Calculated properties

PBE gives cubic perovskite YAlO3 (space group Pm-3m) an average electron effective mass of 0.46 m0. PBEsol predicts that MnWPAs (space group P3m1, #156) (remark: not the ground state) has an E_form of -0.31 eV per atom. PBE0 gives half-Heusler titanium cobalt antimonide (-1.2% uniaxial strain along [110]) a computed Eg (direct) of 3.182 eV. r2SCAN gives Ba₃TaTi₂O₉ (space group P4/mmm, #123) (-2% biaxial strain in the (001) plane) an average volume per atom of 12.9 A^3/atom. PBEsol gives TiSiO₄ (titanium orthosilicate) (space group Cmmm, #65) (remark: without LO-TO splitting) a highest optical phonon frequency at Γ of 850 1/cm. SevenNet-0+D3(BJ) (machine-learned potential) predicts that B2NP (space group Pmm2) (at 1 GPa) (remark: doubtful: it relaxed to a cell whose proportions differ from the given one's by over 8%) has an average volume per atom of 12.1 A^3/atom. MACE-MPA-0 (machine-learned potential) predicts that PbSi₂CGe₂ (space group Imm2, #44) has an average volume per atom of 21.7 A^3/atom. r2SCAN predicts that hexagonal tantalum disilicide (remark: doubtful) has an electronic DOS in a window of about ±0.2 eV centered on the Fermi energy of 0.339 states/eV per atom. PBEsol predicts that LaTi₂SbO₆ (space group Cm, #8) has an E_form of -2.72 eV per atom. PBEsol predicts that PtAg (space group P6̄m2, #187) (+0.75% uniaxial strain along [0001]) has a cell length a of 2.752 angstrom, a length of lattice vector c of 4.790 angstrom, a theoretical density of 16.01 g cm⁻³, an average nearest-neighbor distance ⟨dNN⟩ of 2.752 angstrom, a min. Pt–1NN distance of 2.752 angstrom and a longest Pt–neighbour distance in the first coordination sphere of 2.874 angstrom. MACE-MPA-0 (machine-learned potential) predicts that La₃Sn₄ (space group Cmcm, #63) (-1.5% uniaxial strain along [010]) has a total energy per atom referenced to zero strain of 1.612 meV/atom and a σ_uniaxial (tensile > 0) of -1.121 GPa. PBE0@PBE predicts that ordered In₀.₅Al₀.₅P₀.₅As₀.₅ (space group P3m1, #156) (+1% biaxial strain in the (0001) plane) has a computed Eg (direct) of 2.543 eV. GW (G0W0 from PBE) predicts that rhombohedral barium titanate (space group R3m, #160) (+3% biaxial strain in the (0001) plane, other dimensions held) has a computed Eg (direct) of 5.117 eV. Experiment gives unstrained BaTiO3 (tetragonal, P4mm) a smallest direct gap of 3.13 eV (single crystal, 298 K, from k^2 extrapolation, optical absorption edge). WC gives CGeSi (space group Imma, #74) an electronic DOS in a window of about ±0.2 eV centered on the Fermi energy of 0.151 states/eV per atom. WC gives Cs₅Sr₂As₃ (space group I4/mmm, #139) (-0.75% biaxial strain in the (100) plane) a computed bandgap of 0.42 eV. rVV10 gives InAl₅N₅Sb (space group P3m1, #156) an average volume per atom of 14.4 A^3/atom.